Formula	Symmetry	Case	Method	Remark	Result
Ba5Nb2O9(O2)	C2/c	electrons	HSE06 + spin-orbit coupling	-	highest power factor over relaxation time (300 K) 5.6 ×10¹⁰ W/(m K² s); highest power factor over relaxation time (600 K) 11 ×10¹⁰ W/(m K² s); highest power factor over relaxation time (900 K) 15 ×10¹⁰ W/(m K² s)
Ca4Ta2O9	P-3c1	holes	HSE06 + spin-orbit coupling	The holes are so heavy that they may hop rather than move in bands, which the calculation assumes	highest power factor over relaxation time (600 K) 5.1 ×10¹⁰ W/(m K² s); highest power factor over relaxation time (900 K) 4.9 ×10¹⁰ W/(m K² s)